[r2SCAN meta-GGA] trigonal Sn₅Sb₄Te₃ (#156), wavelength: 633, thickness: 10: least plasma energy over polarisations = 4.22 eV, ratio of the second-greatest to the greatest of the three principal plasma energies = 1, reflectance at 633 nm = 77 %, plasmonic quality −ε1/ε2 at 633 nm = 0.81, lightness L* = 91, redness a* = -1
[r2SCAN meta-GGA] tetragonal CaTa₃H₆ (#115): highest vibration at Γ, without the longitudinal shift = 1463 cm⁻¹, lowest optical vibration = 87 cm⁻¹, frequency of H in step with its own copies = 1201 cm⁻¹
[r2SCAN meta-GGA] orthorhombic TlReO₄ (thallium(I) perrhenate) (#36), NM calculation: density = 6.76 g/cm³, cohesive energy = 5.14 eV/atom; vs measured: TlReO4 (phase not stated): density = 6.89 g/cm³
[r2SCAN meta-GGA] monoclinic SnWO₄ (stannous tungstate) (#15): density-of-states mass of the electrons = 3.23 mₑ, electron mass in the lightest direction = 0.61 mₑ, electron mass in the heaviest direction = 7.40 mₑ, electrons' distance to the next band at their edge = 0.68 eV, density-of-states mass of the holes = 2.20 mₑ, hole mass in the lightest direction = 0.59 mₑ
[r2SCAN+rVV10] tetragonal CsMn₄As₃ (#123): mean electron mass = 1.32 m_e
[a calculation of effective masses (r2SCAN on HSE06's structure, without spin-orbit coupling)] wurtz-stannite Cu₂HgSiS₄: hole mass in the lightest direction = 0.60 mₑ, hole mass in the heaviest direction = 2.72 mₑ, holes' distance to the next band at their edge = 0.11 eV, electrons' least distance to the next band, among the states near their edge = 0.51 eV, holes' least distance to the next band, among the states near their edge = 0.06 eV, distance from the electrons' edge to the other spin's = 0.00 eV
[r2SCAN+rVV10] orthorhombic NaGaSe₂ (#43): bulk modulus = 28 GPa
[r2SCAN meta-GGA] hexagonal La₃MgAlS₇ (#173): net moment = 0.0 μB/atom
[r2SCAN meta-GGA] cubic LiPdBe₂ (#216): density = 5.17 g/cm³, cohesive energy = 3.49 eV/atom, states at Fermi level = 0.287 per eV per atom
[r2SCAN meta-GGA] trigonal Y₂O₂(CN₂) (yttrium dioxymonocyanamide) (#164): volume = 14 Å³/atom
[r2SCAN, of the electrons alone, at long wavelengths] orthorhombic calcium hafnium oxide (#62): refractive index = 2.022, birefringence = 0.017
[r2SCAN meta-GGA] rhombohedral ScV₂B₄C (#166): density = 4.75 g/cm³, energy above competing phases = 42 meV/atom, cohesive energy = 6.49 eV/atom, states at Fermi level = 0.40 per eV per atom
[GGA-PBE] tetragonal NaIn₂Sn (#123): density = 5.81 g/cm³, energy above competing phases = 15 meV/atom, cohesive energy = 2.33 eV/atom, states at Fermi level = 0.39 per eV per atom
[PBEsol, Reuss's bound at 300 K] orthorhombic NdOs₂B₂ (#70): Reuss bulk modulus at 300 K by PBEsol = 202 GPa
[GGA-PBE] orthorhombic MoMn₂B₄ (#71): energy of formation = -0.5 eV/atom
[DFT-LDA] orthorhombic CaGeN₂ (#19): energy of formation = -1.0 eV/atom
[r2SCAN+rVV10] orthorhombic CsBi₂ClF₆ (#63): density = 6.38 g/cm³, energy above competing phases = 47 meV/atom, cohesive energy = 3.81 eV/atom
[r2SCAN+U] monoclinic Li₂CoO₃ (#12): density = 4.20 g/cm³, energy above competing phases = -10 meV/atom
[r2SCAN meta-GGA] cubic HfOS (hafnium oxysulfide) (#198): highest vibration at Γ, without the longitudinal shift = 597 cm⁻¹, strongest Raman line between 120 and 400 cm⁻¹ = 319 cm⁻¹, scattering efficiency of the strongest Raman line between 120 and 400 cm⁻¹ = 309.4 10⁻⁹ per cm and steradian, scattering efficiency of all the Raman lines between 120 and 400 cm⁻¹, longitudinal ones aside = 757.5 10⁻⁹ per cm and steradian, share of the strongest Raman line between 120 and 400 cm⁻¹ in the spectrum's area = 25 %
[GGA-PBEsol] LuGa2 (P6/mmm): density = 9.47 g/cm³, states at Fermi level = 0.33 per eV per atom
[HSE06 hybrid DFT] α-SnS (Pnma): energy of formation = -0.4 eV/atom; vs measured: formation enthalpy = -0.5182 eV/atom (298 K)
[DD-r2SCANH with spin-orbit coupling] trigonal SrCd₂P₂ (#164): excess of the least direct gap over the band gap by DD-r2SCANH = 0.00 eV
[r2SCAN+rVV10] KLiBe2F6 (I-42d): calculated band gap = 8.0 eV
[isotropic Eliashberg theory in r2SCAN] orthorhombic PtGe₂ (platinum digermanide) (#58): superconducting temperature by isotropic Eliashberg theory in r2SCAN = 0.5 K
[PBEsol, Reuss's bound at 300 K] monoclinic LaTbC₄ (#12): Reuss bulk modulus at 300 K by PBEsol = 103 GPa
[r2SCAN meta-GGA] cadmium thiogallate (CdGa₂S₄): electronic permittivity = 5.43; vs measured: electronic permittivity = 6.2 (along c, 300 K)
[r2SCAN meta-GGA] orthorhombic Zr₂ReTc₃ (#63): density = 10.71 g/cm³, energy above competing phases = -2 meV/atom, cohesive energy = 6.65 eV/atom, states at Fermi level = 0.87 per eV per atom
[r2SCAN meta-GGA] tetragonal YNb₇Zn₂ (#123): phonon-limited resistivity at 300 K = 73 μΩ cm
[r2SCAN+rVV10 with independent particles and HSE06's gap, at 589 nm] rhombohedral Rb₂Hg₃Sn₂F₁₂ (#148): birefringence at 589 nm, if that lies below the direct gap = 0.620, refractive index at 589 nm, if that lies below the direct gap = 1.91
[r2SCAN meta-GGA] trigonal BaCoIO₆ (#149): hydrostatic piezoelectric coefficient = 0.0 pC/N, largest piezoelectric shear coefficient = 8.0 pC/N, largest coupling of a shear thickness vibration = 2.2 %
[r2SCAN meta-GGA] α-NaVO3 (C2/c): electronic permittivity = 3.17, lowest optical vibration at Γ = 61 cm⁻¹, highest vibration at Γ, with the longitudinal shift = 1027 cm⁻¹
[HSE06 hybrid DFT] hexagonal RbGeAs (#186): calculated least direct gap = 0.67 eV